Computed values

Q: What does HISS give for Pd2YMg2 (I4/mmm)?
A: The lowest optical phonon at the zone centre (negative if imaginary) is 91.14 cm⁻¹.

Task: estimate the HSE06 result for Hg2CdSTe2 (C222).
Answer: formation energy -0.2 eV per atom

Task: estimate the MACE-MPA-0+D3(BJ) (machine-learned potential) result for InSiTe3 (P-31m) (-1.6% uniaxial strain along [1-100]).
Answer: lowest optical phonon at the zone centre (negative if imaginary) 33.10 cm⁻¹

Task: estimate the PBEsol result for TaB4 (P6_3/mmc) (remark: without LO-TO splitting).
Answer: highest zone-center phonon 937 cm⁻¹

Task: estimate the r2SCAN result for Ti2ZrLuP2 (I4mm).
Answer: density of states within about 0.2 eV of the Fermi level 0.669 states/eV per atom, shear modulus (Hill average) 86.83 GPa, Young's modulus (Hill average) 214.7 GPa, elastic constant C11 215.4 GPa, elastic constant C12 114.2 GPa and elastic constant C13 74.34 GPa

Q: What does r2SCAN give for Rh2Sn3Pb (Fmm2) (at 6 GPa)?
A: The lattice constant a is 5.680 Å, the lattice constant b is 9.134 Å, the lattice constant c is 8.972 Å, the density is 10.97 g/cm³, the mean distance to the nearest neighbour is 2.768 Å and the shortest distance from Sn to its first shell of neighbours is 2.752 Å.

Q: What does PBEsol give for Al3GaTi2 (R-3m)?
A: The bulk modulus is 119 GPa.

Q: What does r2SCAN give for RhV2C (P6_3/mmc)?
A: The resistivity from phonons at 300 K (in the basal plane) is 20.84 μΩ cm, the resistivity from phonons at 300 K (along c) is 31.94 μΩ cm, the electron-phonon coupling constant λ is 0.441 and the electrons' mean free path at 300 K is 4.631 nm.

Q: What does PBEsol on HSE06 bands with spin–orbit coupling give for Al2PSb (P-4m2) (+1% biaxial strain in the (110) plane) (remark: doubtful)?
A: The hole mobility at 300 K (in the strained plane, on average) is 627.5 cm²/(V s).

Task: estimate the r2SCAN result for HgCdSTe (R3m) (remark: without LO-TO splitting).
Answer: highest zone-center phonon 255 cm⁻¹

Q: What does HISS give for NbCsNa2O4 (I-42m) (-1% biaxial strain in the (001) plane)?
A: The calculated band gap is 6.3 eV.

Q: What does SOGGA11-X give for ZnMgSe2 (R3m) (-1.5% biaxial strain in the (0001) plane)?
A: The calculated smallest direct gap is 4.651 eV.